DFT results

| formula | symmetry | case | functional | remark | substitution energy [eV] |
|---|---|---|---|---|---|
| HfSn2SiO8 | Cmm2 | Ge substituting for Sn (site 1 of 2), 1 in 8 | PBE | doubtful: it includes the strain energy of another functional's geometry | 0.21 |
| KBiTe2 | R-3m | As_Te, doped at 1 in 14, biaxially strained by -0.8% in the (0001) plane | PBE | - | 1.65 |